Task: estimate the DFT (r2SCAN) result for MnRu5Al4 (P4/mmm).
Answer: G-modulus 123 GPa, elastic modulus (E) 311 GPa, Poisson ratio 0.26, ρ 8.37 g/cm3, bulk modulus of elasticity 218 GPa and universal anisotropy index (5G_V/GR + KV/KR − 6) 0.17

Task: estimate the r2SCAN+rVV10 result for PtO2(O2) (C2/m).
Answer: G-modulus 27.4 GPa, elastic modulus (E) 68.6 GPa, Poisson ratio 0.25, ρ 6.56 g/cm3, bulk modulus of elasticity 24.5 GPa and universal anisotropy index (5G_V/GR + KV/KR − 6) 13

Task: estimate the DFT (r2SCAN) result for BaW2O4(PO4)2 (P21/c).
Answer: G-modulus 41.9 GPa, elastic modulus (E) 104 GPa, Poisson ratio 0.24, ρ 5.46 g/cm3, bulk modulus of elasticity 61.7 GPa and universal anisotropy index (5G_V/GR + KV/KR − 6) 1.7

Q: What does DFT (r2SCAN) give for Ag2CdSiO4 (I-4)?
A: The G-modulus is 17.3 GPa, the elastic modulus (E) is 49.2 GPa, the Poisson ratio is 0.42, the ρ is 6.56 g/cm3, the bulk modulus of elasticity is 98.7 GPa and the universal anisotropy index (5G_V/GR + KV/KR − 6) is 1.8.